Calculated properties

crystal; symmetry; case; theory; result
MgMnV(PO4)2F2; P-1; -; r2SCAN+U shifted to the HSE06 gap; refractive index at 589 nm 1.32
La₄Zr₃O₁₂; P1; Nb_{Zr}, 1a site at (0.72, 0.41, 0.88); r2SCAN with HSE06 band edges; "transition level above valence band (-2/-3) 4.84 eV; transition level below conduction band (-2/-3) 0.63 eV"
spinel LiTi₂O₄; -; -; HSE06+D3; spin moment of Ti 0.58 μB
Ba₄AuSn; C2/c; 197Au Mössbauer parameters; r2SCAN; "quadrupole splitting (Au) 3.14 mm/s; field gradient Vzz (Au) 28.2 ×10²¹ V/m²; field gradient's asymmetry (Au) 0.56"
Zn₄B₆O₁₂Se; I-43m; evaluated at temperature T = 600 K; r2SCAN; "frequency below which heat is carried in 100 nm grains (50%) 94 cm-1; frequency below which heat is carried in 100 nm grains (90%) 652 cm-1"
RhIr₂Pd; R-3m; 193Ir Mössbauer parameters; r2SCAN; "quadrupole splitting (Ir) 0.72 mm/s; field gradient Vzz (Ir) 4.64 ×10²¹ V/m²; field gradient's asymmetry (Ir) 0.00"
Ba₂ZrVS₆; Fm-3m; -; r2SCAN + SOC; "orbital moments (spins along [1 −1 −1], Zr) -0.002 μB; orbital moments (spins along [1 −1 −1], V) -0.018 μB; orbital moments (spins along [110], Zr) -0.002 μB; orbital moments (spins along [110], V) -0.029 μB"
Ca₂IrCu₃Ge₄; P-4m2; -; r2SCAN; "quadrupole coupling size (Ir) 152 MHz; highest NQR line (Ir) 75.9 MHz"